| Formula | Space group | Case | Functional | Remark | Result |
|---|---|---|---|---|---|
| CuCrGe2O6 | R3 | Co substituting for Cr, 1 in 4 | LDA+U | - | total magnetic moment per cell 13 μB; largest atomic spin magnetic moment 2.980 μB |
| YMnAl | P4/nmm | (100) surface, 10.5 Å film | r2SCAN meta-GGA | - | calculated band-gap energy 0.00 eV |
| HfZrSi2 | P2_1/m | - | PET-OMat-S (machine-learned potential) | - | lowest zone-centre optic mode frequency (negative when imaginary) 114.7 cm^-1 |
| In2GaPAs2(11-20) surface | P3m1 | thickness t = 8.3 Å | DFT (PBEsol) | - | specific surface energy 0.59 J/m² |
| rock-salt SnTe(001) surface | Fm-3m | thickness t = 12.8 Å | SCAN | doubtful: it includes the strain energy of another functional's geometry | specific surface energy 0.16 J/m² |
| ZrTiSi4(010) surface | P2_1/m | thickness t = 3.6 Å | DFT (PBE) | - | specific surface energy 1.58 J/m² |
| PtAuSn6Ge2 | P1 | - | PET-OMat-S (machine-learned potential) | - | G_Hill 18.98 GPa; isotropic Young's modulus in the Voigt–Reuss–Hill (VRH) scheme 51.09 GPa; Γ-point frequency of the computational cell's topmost phonon branch 150.2 cm^-1; mixing energy relative to PtAuSn8 and PtAuGe8 in the C222 structure 10.50 meV/atom |
| InGaBAs3(11-20) surface | P3m1 | thickness t = 7.9 Å | r2SCAN meta-GGA | - | calculated band-gap energy 0.88 eV |